Calculated properties

| Formula | Case | Functional | Remark | Energy of the heaped or upright form less the flat-lying form [eV] |
|---|---|---|---|---|
| supported Zn_5 cluster on bare m-HfO$_2$($\bar{1}$11) | unreacted adsorbed state | r2SCAN+rVV10 | this method missed its lab check; the flat form isn't level | -0.14 |
| Mn_2/graphene | unreacted adsorbed state | rev-vdW-DF2 | the same calculation in r2SCAN+rVV10 missed its lab check | -0.42 |
| cluster of 5 Zn atoms on the bare (0001) surface of α-Al$_2$O$_3$ | unreacted adsorbed state | r2SCAN+rVV10 | this method missed its lab check; the flat form isn't level | 0.06 |
| 6-atom Ti cluster on bare TiN(111), ending in Ti | unreacted adsorbed state | DFT (PBEsol) | the same calculation in r2SCAN+rVV10 missed its lab check; a larger cell may hold a lower, longer shape; the slab's magnetism may be an artefact | 0.97 |
| clean distorted cubic TaN(100) surface with an adsorbed Mg_6 cluster | unreacted adsorbed state | r2SCAN+rVV10 | this method missed its lab check; a larger cell may hold a lower, longer shape; the slab's magnetism may be an artefact; the heaped form may be barely stable, or a saddle; a soft, vacancy-free slab, unlike the real crystal | 1.15 |
| a 3-atom Au cluster on Ru(0001), with a full layer of H in fcc hollows | unreacted with the surface | RPBE | the same calculation in r2SCAN+rVV10 missed its lab check | -0.52 |
| Rh6/MoS$_2$ monolayer, freestanding, with 1 in 16 top S atoms vacant | unreacted adsorbed state | DFT (PBEsol) | the same calculation in r2SCAN+rVV10 missed its lab check; rests on an intact structure that is metastable against reacting with the surface | 0.04 |
| a 3-atom Zn cluster on bare AlN(10-10) | unreacted with the surface | rev-vdW-DF2 | the same calculation in r2SCAN+rVV10 missed its lab check; the flat form isn't level | 0.30 |
| 4-atom Ti cluster on bare W-terminated WC(0001) | unreacted adsorbed state | r2SCAN+rVV10 | this method missed its lab check; the program warned about an electronic state | 2.14 |
| supported Cu_6 cluster on bare GaN(10$\bar{1}$0) | unreacted adsorbed state | rev-vdW-DF2 | the same calculation in r2SCAN+rVV10 missed its lab check | 0.01 |
| Pd_6 adsorbed on pristine β-Mo$_2$N(001) | unreacted adsorbed state | r2SCAN+rVV10 | this method missed its lab check; the slab's magnetism may be an artefact | 1.07 |
| Ru_5 on single-layer WSe$_2$ | unreacted adsorbed state | rev-vdW-DF2 | the same calculation in r2SCAN+rVV10 missed its lab check | -1.70 |
| Ru3 adsorbed on CH$_3$-terminated α-cristobalite SiO$_2$(101) (4.9 Si-CH$_3$/nm²) | unreacted adsorbed state | DFT (PBEsol) | the same calculation in r2SCAN+rVV10 missed its lab check; rests on an intact structure that is metastable against reacting with the surface; the flat form isn't level | -1.05 |
| cluster of 6 Zn atoms on W(110) | unreacted adsorbed state | RPBE | the same calculation in r2SCAN+rVV10 missed its lab check; a larger cell may hold a lower, longer shape | 0.93 |
| Au_2 on bare Si(100)-p(2×2) featuring buckled surface dimers, no passivation | unreacted adsorbed state | r2SCAN+rVV10 | this method missed its lab check; may include a change of the surface itself; a much lower form may have been missed; the heaped form may be barely stable, or a saddle | 2.67 |
| cluster of 3 Ag atoms on a single layer of 1T-HfS$_2$ | unreacted adsorbed state | rev-vdW-DF2 | the same calculation in r2SCAN+rVV10 missed its lab check | -0.32 |
| cluster of 6 Pt atoms on Ag(111) | unreacted adsorbed state | r2SCAN+rVV10 | this method missed its lab check | 1.28 |
| cluster of 6 Al atoms on Ir(111) | unreacted adsorbed state | r2SCAN+rVV10 | this method missed its lab check | 2.03 |
| cluster of 6 Rh atoms on a single layer of 1T-PtSe$_2$ | unreacted adsorbed state | rev-vdW-DF2 | the same calculation in r2SCAN+rVV10 missed its lab check; rests on an intact structure that is metastable against reacting with the surface; the flat form isn't level | -0.72 |
| Ir_6 adsorbed on a 2D h-BN monolayer | unreacted adsorbed state | r2SCAN+rVV10 | this method missed its lab check; the flat form isn't level | -2.05 |
| a 6-atom W cluster on Al(111) | unreacted with the surface | DFT (PBEsol) | the same calculation in r2SCAN+rVV10 missed its lab check; rests on an intact structure that is metastable against reacting with the surface | -0.27 |
| a 4-atom Al cluster on Cu(100) | unreacted with the surface | r2SCAN+rVV10 | this method missed its lab check; a larger cell may hold a lower, longer shape | 1.87 |